Computed values

We ran GGA-PBEsol on the band of the Si-O stretch of OH bonded to Si (mixed with the bend of OH bonded to Si; motion of the slab's own bonds; the lower in wavenumber of 2 such; one mode per cell) at the reacting site after the step O-H* + O-Ru(EtCp)* → (O)2Ru* + EtCpH (earlier: Ru(EtCp)(dmpd) binds at O-H and loses dmpd as Hdmpd; dmpd = 2,4-dimethylpentadienyl) on amorphous SiO2 surface with 4.1 OH groups per nm² (A_cell = 1.5 nm²) (remark: not checked against measurements; one small patch, and a learned potential made the glass; the product may have lower forms) and found that its infrared intensity (per cell, field normal to the surface) is 15 km/mol.